According to r²SCAN+rVV10, a Hf₅Te₄(110)/CaHI(001) stack (remark: this method failed a lab check: work of separation) has a separation work of 0.281 J/m².

At the r²SCAN+rVV10 level, Fm-3m Ca(110) on F-43m BeTe(110) (remark: this method failed a lab check: work of separation) shows a separation work of 1.24 J/m².

At the r²SCAN+rVV10 level, a WP₂(010)/MgH₂(100) stack, coincidence cell 2 (remark: this method failed a lab check: work of separation) shows a separation work of 1.46 J/m².

At the r²SCAN+rVV10 level, a ZnSnAs₂(101)/Li₂O(111) stack shows a separation work of 0.340 J/m², a minimum interfacial distance of 1.97 angstrom and an interface dipole (ID) of 1.51 eV.

According to r²SCAN+rVV10, Na₂O(110) with a Fe(110) overlayer (remark: this method failed a lab check: a work of adhesion's change between two substrates) has an ideal work of separation (W_sep) of 1.76 J/m², a Wad (capped at 2γ_metal) of 1.76 J/m² and a wetting angle of 112 °.

At the r²SCAN+rVV10 level, a WSi₂(001)/Ta₂C(10-10) stack, coincidence cell 4 shows a separation work of 5.07 J/m², a minimum interfacial distance of 2.52 angstrom and a ΔΦ (WSi₂ relative to Ta₂C) of 0.278 eV.

At the r²SCAN+rVV10 level, a MgF₂(101)/As₂SO₆(001) stack shows a separation work of 0.501 J/m², a minimum interfacial distance of 2.15 angstrom and an interface dipole (ID) of 0.416 eV.

At the r²SCAN+rVV10 level, a bcc W(110)/Cu(110) stack, coincidence cell 2 shows a separation work of 4.25 J/m², a minimum interfacial distance of 2.54 angstrom and a ΔΦ (W relative to Cu) of 0.528 eV.

At the r²SCAN+rVV10 level, a CaMg₂Sb₂(0001)/rhombohedral Al₂O₃(0001) stack shows a separation work of 2.20 J/m², a minimum interfacial distance of 2.23 angstrom and an interface dipole (ID) of 1.14 eV.

At the r²SCAN+rVV10 level, Fddd RuGa2(111) on P31c Si3N4(10-10) shows a separation work of 2.09 J/m², a minimum interfacial distance of 1.86 angstrom and an interface dipole (ID) of -0.103 eV.

At the r²SCAN+rVV10 level, Fm-3m PbSe(100) on I-42d AgGaSe2(101) shows a separation work of 0.411 J/m², a minimum interfacial distance of 2.73 angstrom and an interface dipole (ID) of -0.528 eV.

According to r²SCAN+rVV10, a Pt(100)/Cu₃VSe₄(100) stack (remark: this method failed a lab check: work of separation) has a separation work of 1.61 J/m².